Simulation summary

[RPBE//rev-vdW-DF2] atomic N adsorbed on Ir(111) precovered with 7.8 Cl per nm², 1.03 nm² cell (remark: the same calculation in rev-vdW-DF2 missed its lab check on clean surfaces; the layer rearranges into a higher form than its reference, and a lower one may exist; the search may have missed a lower arrangement of the layer): energy of formation from NH3(g) and H2(g) = 2.13 eV, shift in adsorption energy vs. the clean surface (positive if weaker) = 1.22 eV